Simulation summary

| Crystal | Case | Theory | Remark | Result |
|---|---|---|---|---|
| fivefold site on the (100) surface of ScF3 | ligand transfer F* + AlCl(CH3)2 → Cl* + AlF(CH3)2, which hands Cl to a top Sc atom (originally bonded to 5 F; already with 1 Cl in place of as many F), 1.62 nm² cell | rev-vdW-DF2//r²SCAN+rVV10 | not checked against measurements | relative energy of the most stable bound configuration found, referenced to the separated reactants -2.08 eV |
| (0001) surface of LaF3 | ligand transfer F* + BBr3 → Br* + BFBr2, which hands Br to a top La atom (originally bonded to 9 F), 1.33 nm² cell | HSE06-D3(BJ)//r²SCAN+rVV10 | not checked against measurements | relative energy of the most stable bound configuration found, referenced to the separated reactants -2.57 eV; ΔE_reaction, most strongly bound state found to noninteracting products 1.54 eV |
| (110) surface of ZnF2 | ligand transfer F* + NbCl5 → Cl* + NbFCl4, which hands Cl to a top Zn atom (originally bonded to 5 F), 1.65 nm² cell | rev-vdW-DF2//r²SCAN+rVV10 | not checked against measurements | relative energy of the most stable bound configuration found, referenced to the separated reactants -1.60 eV |
| (01-12) surface of InF3 | ligand transfer F* + GeCl4 → Cl* + GeFCl3, which hands Cl to a top In atom (originally bonded to 6 F), 1.17 nm² cell | rev-vdW-DF2//r²SCAN+rVV10 | not checked against measurements | relative energy of the most stable bound configuration found, referenced to the separated reactants -0.76 eV; ΔE_reaction, most strongly bound state found to noninteracting products 0.53 eV |